Computed values

Ta4CN (P-3m1)
functional: HSE06
volume: 13 Å³/atom

ordered CdSe0.6Te0.4 (R3m), +0.75% uniaxial strain along [0001]
functional: HSE06
volume: 32 Å³/atom